DFT results

| Crystal | System | Functional | Remark | Result |
|---|---|---|---|---|
| a Si dangling bond (backed by two Si and one O) with added S near the interface of HfO2/SiO2 on Si(001) | 0.6 Å into the Si from interface 1, the upper (001) face of Si against SiO2 | HISS | one site in one model; the site was built around H, so may be tight; a lower structure may be missing; the passivant also bonds to other atoms; its rebonding leaves an atom further out short of a bond; not checked against measurements | passivation reaction energy (negative if exothermic) exchanging atoms with orthorhombic S8 (Fermi level at mid-gap of Si) -0.76 eV; passivation energy using H2S, liberating H2, negative when exothermic, with EF at gap centre of Si -0.26 eV |
| SiO2 on biaxially strained Si0.75Ge0.25(001) (in-plane lattice constant of Si) | Si dangling bond (backed by two Si and one Ge, a model of the Pb1 centre) with added S near the interface, located in Si0.75Ge0.25, interface 1 at a distance of 1.0 Å | hybrid DFT (HSE06) | one site in one model; the site was built around H, so may be tight; a lower structure may be missing; the passivant also bonds to other atoms; its rebonding leaves an atom further out short of a bond; its depth differs with its charge; not checked against measurements | passivation reaction energy (negative if exothermic) exchanging atoms with orthorhombic S8 (Fermi level at mid-gap of Si0.75Ge0.25) -1.23 eV; passivation reaction energy (negative if exothermic) from H2S, releasing H2 (Fermi level at mid-gap of Si0.75Ge0.25) -0.81 eV |